NaGaPbO4 (I-4)
functional: MACE-MPA-0 (machine-learned potential)
remark: without LO-TO splitting
highest Γ-point phonon frequency: 634 cm⁻¹

orthorhombic MoTiN (#31)
functional: PET-OMAD-S (machine-learned potential)
remark: without LO-TO splitting
highest Γ-point phonon frequency: 601 cm⁻¹